First-principles data

According to r2SCAN+rVV10, the reaction In-O + NH3 → In-NH2 + H-O of one molecule with one In-O bond in glassy In2O3 (at one 2.15 Å bond picked for a low product, with the attacked In bonded to 6 O, and the leaving O to 4 In at angles of 95°, 103° and 124° to the bond, in the product) (remark: a learned potential made the glass; other bonds change too) has a Bader charge of the attacked In of 1.92 e, a Bader charge of the leaving O of -1.34 e, a Bader charge of the molecule's N of -1.44 e and a Bader charge of the transferred H of 0.64 e.